At the HSE06 ΔSCF on r2SCAN+rVV10 geometries level, a surface Si atom (bonded to 4 O, and to F of the adsorbate; 1.5 Å below the adsorbate-free surface's top heavy atom) beside intact adsorbed XeF2 on dried amorphous SiO2, with strained, exposed Si and 1.4 free OH per nm² (coverage 0.69 per nm²) (remark: its lab check passed, but had no case like this; one small patch, and a learned potential made the glass; the surface is metastable, as it has a lower form; at best metastable, as a reacted form is lower) shows a Si 2p3/2 core-electron binding energy (CEBE) from the adsorbate-free substrate's vacuum level on a scale anchored to one measured line of 109.72 eV and a ΔBE(Si 2p3/2) vs. the substrate peak of 0.87 eV. According to HSE06 on r2SCAN geometries, a Zn atom (bonded to 5 O at 1.98 to 2.46 Å) in amorphous In-Zn oxide (In:Zn = 1:3) (defect-free, quenched sample 1) (remark: such values missed their lab check; a learned potential made the glass) has a ⁶⁷Zn quadrupole coupling constant (C_Q) of 10.2 MHz. At the DD-r2SCAN level, K on Zn's site in wurtzite ZnO (space group P63mc) (in its lowest form at each charge) (remark: not checked against measurements) shows a minimum principal component of the elastic dipole tensor, charge state -1, Fermi level at the valence band maximum (positive for expansion) of 11.3 eV, a median eigenvalue of Pij for q = -1 and EF = Ev (positive = lattice expansion) of 11.7 eV and a maximum eigenvalue of the elastic dipole tensor Pij for q = -1 and EF = E_VBM (positive = expansive) of 11.7 eV. At the RPBE on rescaled r2SCAN geometries level, H trapped at a vacancy of N in TiAlN2 (space group I41/amd) (remark: not checked against measurements) shows a log₁₀ cv for 50% H trapping at 100 °C (cv in vacancies per host atom) of -33.3, a log₁₀ cv for 50% H trapping at 400 °C (cv in vacancies per host atom) of -18.4 and a log₁₀ cv for 50% H trapping at 800 °C (cv in vacancies per host atom) of -11.5. According to HSE06 on r2SCAN geometries, one Ru interstitial in porous carbon-doped oxide (SiCOH) with a methyl-to-Si ratio of 2/3 (defect charge -1, EF at mid-gap, mean over cells (lowest-energy site in each)) (remark: not checked against measurements; the glass is a bond-switching model) has a formation energy with μ_Ru set to the energy of an isolated Ru atom of 0.69 eV. At the r2SCAN+rVV10//rev-vdW-DF2 level, TaF₅* + AlI₂* -> TaF₄* + AlFI₂* on Al-terminated Al₃Ta (110) (remark: the same calculation in rev-vdW-DF2 missed its lab check) shows an ETS − EIS, with the reactants adsorbed separately as the initial state of 0.12 eV. According to ωB97M-V/C-PCM//B3LYP-D4, HF-mediated Si–O bond scission in aqueous Si(OH)₃-OHf(OH)₃ (a molecular model of hafnium silicate) (1 M etchant, 3 more waters treated explicitly, associative channel) (remark: this method missed its lab check; the metal has fewer neighbors than in many solids, so may react far more easily than its film; the metal may hold too few waters; forms with a further bridge, which can be much lower, were left out) has an activation free energy at 25 °C (largest rise from the reactants or any earlier minimum) of 55.6 kJ mol⁻¹ and a per-bond log10 TST rate (rate in s⁻¹) for 1 M etchant at T = 25 °C of 3.1. At the HISS level, the N₂ interstitial in amorphous Ga-Zn oxide with a cation ratio of Ga:Zn = 2:1 (site: beside a void, form at q = 0: N₂ molecule, metal bonds: none on either N, EC − EF = 0 eV, reference: N₂(g)) (remark: a learned potential made the glass; not checked against measurements; without dispersion; one site in one model) shows a defect formation energy, q = 0 of 0.46 eV.